Computed values

## wurtzite BeO, (10-10)-plane biaxial strain: -2%
PET-OMAD-S+D3(BJ) (machine-learned potential) results
κ_l,avg (300 K): 439.3 W/(m·K)
lattice thermal conductivity perpendicular to the c axis at 300 K: 436.0 W/(m·K)
c-axis lattice thermal conductivity at 300 K: 445.8 W/(m·K)
average lattice thermal conductivity of the isotopically pure crystal at 300 K: 447.2 W/(m·K)
experiment: unstrained BeO (P63mc): thermal conductivity 220 W/(m K); unstrained BeO (bromellite, P63mc): thermal conductivity 370 W/(m K) (in the basal plane); unstrained BeO (wurtzite, P63mc): thermal conductivity 250 W/(m K) (ceramic)